DFT results

With r²SCAN+D3(BJ), we obtain for ScBi2SbSe2Te4 (Pm) a mean nearest-neighbour (NN) distance of antimony for a coordination number of 6 of 3.107 Å and a mean nearest-neighbour (NN) distance of bismuth for a coordination number of 6 of 3.048 Å.